Compound  Symmetry  System  Theory  Result
Ti5Co11  P4mm  +0.8% biaxial strain in the (100) plane  DFT-PBEsol  c-axis lattice parameter 14.12 angstrom; mass density 7.960 g cm⁻³; avg. NN distance r_NN 2.448 angstrom; shortest center-to-vertex distance in the Ti coordination polyhedron 2.382 angstrom; d_max from Ti to its first coordination shell 2.833 angstrom; perpendicular strain ε_⊥ along the (100) normal -0.983 %
NiCoSi4  C2/m  (010) in-plane biaxial strain of -4.5%, no out-of-plane cell relaxation  PET-OMAD-S (machine-learned potential)  ΔE vs. the undeformed cell 72.36 meV atom⁻¹; average of the two in-plane principal stresses (tension taken as positive) -23.09 GPa
lead metagermanate  Cm  under uniaxial strain of -1% in the [100] direction  DFT (LDA)  ΔE vs. the undeformed cell 0.388 meV atom⁻¹; uniaxial tensile stress (negative in compression) -0.470 GPa
CuNiCo  P3m1  -  DFT-PBE  a-axis lattice constant 2.503 angstrom; c-axis lattice parameter 6.210 angstrom; mass density 8.932 g cm⁻³; avg. NN distance r_NN 2.473 angstrom